Computed values

| Crystal | Symmetry | Method | Remark | Result |
|---|---|---|---|---|
| film of CdTe (100) on CaO (100) | - | r²SCAN+rVV10 | - | work of separation 0.578 J/m²; shortest distance across 2.26 Å; interface dipole 1.68 eV |
| 4H-SiC with an a-La0.7Al0.3O1.5 overlayer | - | r2SCAN | a learned potential made the glass | insulator density 5.41 g/cm³; insulator's optical permittivity 3.78 |
| Ga0.6875In0.3125As/Al0.625Ga0.375As0.4375Sb0.5625 on a (001) InP substrate | - | HSE06+SOC | - | electron barrier from the first layer into the second 1.04 eV; hole barrier from the first layer into the second -0.137 eV; calculated first layer's gap 0.589 eV; calculated second layer's gap 1.49 eV |
| HfC (100)/c-BN (100) | - | r²SCAN+rVV10 with HSE06 band edges | this method failed a lab check: a barrier's change between two metals on one substrate | electron barrier 4.16 eV; hole barrier 1.63 eV |
| film of Sn (100) on Zr3N4 (100) | - | r²SCAN+rVV10 | this method failed a lab check: work of separation | work of separation 1.13 J/m² |
| film of SrNbO3 (100) on UO3 (110), lattice match 2 | - | r²SCAN+rVV10 | - | shortest distance across 1.91 Å; interface dipole -3.02 eV |
| Ca3AsN (110)/RuSb2 (010) heterostructure | - | r²SCAN+rVV10 with HSE06 band edges | - | valence offset (film less substrate) 0.404 eV; conduction offset (film less substrate) 1.51 eV |
| R-3m Bi2Te3(0001) on R-3m KPrO2(0001) | - | r²SCAN+rVV10 with HSE06 band edges | 4f levels left out | valence offset (film less substrate) -0.393 eV; conduction offset (film less substrate) -5.16 eV |
| film of Ca4P2O (001) on KCl (100) | - | r²SCAN+rVV10 | - | work of separation 0.782 J/m²; shortest distance across 2.81 Å; interface dipole 1.09 eV |
| Pnna SnWO4(110) on R-3m MgCN2(01-12) | - | r²SCAN+rVV10 | - | work of separation 0.508 J/m²; shortest distance across 2.05 Å; interface dipole -0.0155 eV |
| SrTiN2 (001)/Ge (100) heterostructure | - | r²SCAN+rVV10 with HSE06 band edges | - | valence offset (film less substrate) -2.06 eV; conduction offset (film less substrate) -0.812 eV |
| film of HfTe2 (0001) on Au (111), lattice match 2 | - | r²SCAN+rVV10 | - | work of separation 0.742 J/m²; shortest distance across 2.81 Å; contact potential -0.403 eV |
| orthorhombic ZrFe4Si2 | Pnnm, orthorhombic | r2SCAN | - | smallest cell that fits Si(111) within 2% 205 Å²; strain at the best simple match to Si(111) 3.7 % |
| Sr2Nb5O9 (001)/SrO2 (001) | - | r²SCAN+rVV10 with HSE06 band edges | this method failed a lab check: a barrier's change between two metals on one substrate | electron barrier 3.22 eV; hole barrier 1.49 eV |
| film of BaCu2O2 (001) on ThOS (001) | - | r²SCAN+rVV10 | - | work of separation 0.963 J/m²; shortest distance across 2.16 Å; interface dipole -1.45 eV |
| Fm-3m ZrO2(111) on Fm-3m CaSe(100) | - | r²SCAN+rVV10 | - | work of separation 0.646 J/m²; shortest distance across 2.38 Å; interface dipole 0.201 eV |
| Al0.875In0.125N/GaN on a (0001) Al0.0625Ga0.9375N substrate | - | HSE06+SOC | this method failed a lab check: barrier for holes | hole barrier from the first layer into the second -0.472 eV |
| NiSi2 on AlGaAs2 (001) | - | r2SCAN | - | interface energy 0.365 J/m² |
| film of Tm (0001) on Te (10-10) | - | r²SCAN+rVV10 | this method failed a lab check: work of separation | work of separation 2.88 J/m² |
| film of Ca3Ti2O7 (100) on CaO2 (001) | - | r²SCAN+rVV10 | - | work of separation 0.606 J/m²; shortest distance across 2.31 Å; interface dipole -0.451 eV |
| orthorhombic YNi2Al5 | Immm, orthorhombic | r2SCAN | - | volume 16.1 Å³/atom |
| film of YCu5 (0001) on hexagonal CdS (0001)A, lattice match 2 | - | r²SCAN+rVV10 | this method failed a lab check: work of separation | work of separation 1.84 J/m² |
| film of trigonal La2O3 (0001) on SrMg2Sb2 (0001) | - | r²SCAN+rVV10 | - | work of separation 1.14 J/m²; shortest distance across 1.99 Å; interface dipole -1.36 eV |
| vertical PdSe2/InSe heterostructure of monolayers | - | r²SCAN+rVV10 with HSE06 band edges | this method failed a lab check: barrier for holes | hole barrier from the lower sheet into the upper -0.521 eV |
| film of CaP (10-10) on SiC2N4 (110) | - | r²SCAN+rVV10 | - | work of separation 0.453 J/m²; shortest distance across 2.37 Å; interface dipole -1.77 eV |
| film of BaBiO3 (10-1) on Cu2O (110) | - | r²SCAN+rVV10 | - | work of separation 1.26 J/m²; shortest distance across 1.81 Å; interface dipole 0.420 eV |
| vertical Bi2Te2S/PtSe2 heterostructure of monolayers | - | HSE06 with r²SCAN's spin-orbit shift | - | calculated lower sheet's gap 1.74 eV |
| cubic Sr3MgO | Pm-3m, cubic | r²SCAN+rVV10 | - | formation energy -1.18 eV/atom |
| Ru (0001)/TiO2 (101) (anatase structure) | - | r²SCAN+rVV10 | - | spacing 1.75 Å |
| film of Sc2Si2O7 (010) on Si (111), lattice match 3 | - | r²SCAN+rVV10 | - | shortest distance across 1.72 Å |
| Na3AgO2 (110)/BaSnO3 (100) heterostructure | - | r²SCAN+rVV10 with HSE06 band edges | - | valence offset (film less substrate) 1.77 eV; conduction offset (film less substrate) 1.48 eV |
| film of SrMnO3 (100) on LaN (100) | - | r²SCAN+rVV10 | - | work of separation 4.73 J/m²; shortest distance across 1.95 Å; interface dipole 3.19 eV |